Simulation summary

Formula, Symmetry, Method, Remark, Magnetic moment [μ_B/atom]
Mn2Fe5Ni3, P2/m, rev-vdW-DF2, doubtful, 0.88
V4Fe5Ge, P4/mmm, MS-B86bl, doubtful, 0.37